First-principles data

We ran DFT-HSE06 on a (10-10) film of HfAgZn (about 13 Å thick (on the ordered crystal's own axes)) and found that its E_vac − EF is 4.1 eV.

When Au₄InGa₂ (space group No. 166) is calculated with r2SCAN+SOC, the density of states within about 0.2 eV of the Fermi energy is 0.375 states/eV per atom.

When neutral interstitial H in Ru₂NiB₂ (space group No. 127) (40-atom simulation cell) is calculated with DFT (LDA), the density of states within about 0.4 eV of the Fermi energy is 0.635 states/eV per atom.

When neutral antisite Se on the Te sublattice (site 1 of 3) in Cd₆S₂SeTe₃ (space group No. 156) (36-atom simulation cell) is calculated with DFT-r2SCAN, the avg. 1NN radial relaxation around the defect (+ outward, − inward) is -0.139 Å and the largest displacement magnitude among host-lattice atoms is 0.143 Å.

When a Ru-on-Pt substitution in fluorite-type PtSn₂ (1 out of 8) is calculated with r2SCAN+SOC (remark: doubtful), the substitution energy E_sub is 0.6 eV.

When neutral antisite Zr on the Hf sublattice in HfZr₅N₆ (space group No. 187) (48-atom simulation cell, with respect to the elemental phases) is calculated with DFT-PBEsol, the ΔEf is -0.1 eV.

When a (100) film of ScHf2Zn9 (about 8 Å thick (on the ordered crystal's own axes), with Hg for the outermost Zn) is calculated with vdW-DF3-opt1, the E_vac − EF is 4.5 eV.

When SrMnIrP₂ (space group No. 119) is calculated with r2SCAN+SOC, the density of states within about 0.2 eV of the Fermi energy is 0.509 states/eV per atom.

We ran WC on a neutral Ga vacancy in Zn2Ga2Al3 (space group P-1) (28-atom cell) and found that its density of states within about 0.4 eV of the Fermi energy is 0.375 states/eV per atom.

When Ti5VPd3 (space group Fmm2) is calculated with MACE-MPA-0 (machine-learned potential), the incompressibility is 148 GPa.

We ran DFT-HSE06 on a Mn-on-Mg substitution in post-perovskite magnesium metagermanate (space group No. 63) (1 out of 6) (remark: doubtful: it includes the strain energy of another functional's geometry) and found that its substitution energy E_sub is 1.8 eV.

We ran r2SCAN+D3(BJ) on ordered W₀.₈Mo₀.₂S₁.₄Se₀.₆ (space group No. 8) and found that its mean spacing of neighbouring layers is 6.347 Å.

We ran DFT-r2SCAN on a (001) slab of Sr₂Sn (space group No. 62) (d_slab = 10.0 Å) and found that its ionization potential is 2.6 eV.

We ran TM on CaZn (space group R-3m) (remark: doubtful: it includes the strain energy of another functional's geometry) and found that its E_form is -0.1 eV/atom.

We ran DFT-PBEsol on a P-on-N substitution in Hf₃GaN₂ (space group No. 194) (1 out of 16) and found that its substitution energy E_sub is 3.0 eV.

When MoSi2-type Cr₂Al is calculated with vdW-DF3-opt2, the density of states within about 0.4 eV of the Fermi energy is 0.784 states/eV per atom.

We ran DFT-r2SCAN on a neutral vacant Te site in a sheet of ZrTe (zirconium monotelluride) (36-atom simulation cell) and found that its out-of-plane distance between the outermost atoms is 4.361 Å, its avg. 1NN radial relaxation around the defect (+ outward, − inward) is -0.023 Å and its largest displacement magnitude among host-lattice atoms is 0.103 Å.

When ZrIr₂In (space group No. 123) is calculated with DFT-HSE06, the density of states within about 0.4 eV of the Fermi energy is 0.261 states/eV per atom.

When Ba₃SiS₅ (space group No. 215) is calculated with SevenNet-0+D3(BJ) (machine-learned potential), the incompressibility is 40 GPa.

When a (010) slab of Fe₃Si₄ (space group No. 12) (d_slab = 5.4 Å) is calculated with DFT-r2SCAN (remark: doubtful), the density of states within about 0.2 eV of the Fermi energy is 0.500 states/eV per atom, the spin polarization around the Fermi energy is -33.49 % and the highest spin magnetic moment among all atomic sites is 2.615 μ_B.

When a neutral Mg-on-Ta antisite in MgTaRu2 (space group Fm-3m) (32-atom cell) is calculated with LAK, the density of states within about 0.4 eV of the Fermi energy is 0.711 states/eV per atom.

We ran DFT-HSE06 on the (100) surface of PdAu3In2 (space group C2/m) (17.8 Å film) (remark: doubtful: it includes the strain energy of another functional's geometry) and found that its surface energy is 1.0 J/m2.

We ran DFT-PBEsol on a neutral Na vacancy (site 4 of 5) in Na8Cu5O10 (space group Cm) (46-atom cell) and found that its density of states within about 0.4 eV of the Fermi energy is 0.312 states/eV per atom, its spin polarization around the Fermi energy is 31.23 %, its total magnetization of the cell is 4.339 μ_B and its highest spin magnetic moment among all atomic sites is 0.334 μ_B.

We ran DFT-PBEsol on a Pd-on-Al substitution in zinc aluminate spinel (1 out of 8) and found that its total magnetization of the cell is 1 μ_B and its highest spin magnetic moment among all atomic sites is 0.524 μ_B.

We ran HSE12 on the (10-10) surface of CsVI3 (space group P63/mmc) (20.7 Å film) (remark: not the ground state) and found that its calculated bandgap energy is 4.2 eV.

We ran WC on Ca9Ag18Cd2Ga16 (space group C2/m) (far pair) and found that its density of states within about 0.4 eV of the Fermi energy is 0.479 states/eV per atom.

When a neutral Te-on-Ag antisite (6-fold site) in Pt3Ag3Te8 (space group R-3m) (28-atom cell, from the pure elements) is calculated with DFT-r2SCAN (remark: doubtful), the ΔEf is 0.5 eV.

We ran r2SCAN+rVV10 on a (010) slab of Sc₂AlNbO₇ (space group No. 8) (d_slab = 8.9 Å) and found that its surface energy is 1.5 J/m2.

When ordered Ba₁.₅Sr₀.₂₅Ca₁.₂₅Mg (space group No. 12) is calculated with DFT-r2SCAN, the density is 2.733 g/cm3, the average distance from each atom to its closest neighbor is 3.702 Å, the lattice parameter along the a axis is 8.319 Å, the unit-cell parameter b is 21.23 Å, the length of lattice vector c is 8.318 Å and the cell angle beta (conventional cell) is 90.17 degrees.

We ran DFT-PBEsol on V substituting for Nb (site 1 of 3) in Nb3MoAl2C2 (space group P3m1) (1 in 12) and found that its substitution energy E_sub is 0.2 eV.

We ran vdW-DF2 on Ti₄Ni₇AgAl₄ (space group No. 215) and found that its density of states within about 0.4 eV of the Fermi energy is 0.798 states/eV per atom.

When a Zn-on-In substitution (next to 6 Ag and 2 In) in Sr₃Ag₈In₃ (space group No. 12) (1 out of 6) is calculated with DFT-r2SCAN, the lattice parameter along the a axis is 10.94 Å, the unit-cell parameter b is 14.05 Å, the length of lattice vector c is 4.783 Å, the average distance from the dopant site to its 8 nearest neighbors is 2.967 Å and the atomic volume change ΔΩ/Ω0 is -1.296 %.